Simulation summary

We ran PBEsol on HfO3Sr [P4/mbm] (+1.5% [110] uniaxial strain, lateral dimensions fixed) and found that its energy relative to the unstrained structure is 2.612 meV per atom and its uniaxial stress σ (positive in tension) is 4.429 GPa.
We ran TPSS on Ge4SnTe5 [Cm] and found that its direction-averaged hole mass mh (harmonic mean) is 0.055 m_e.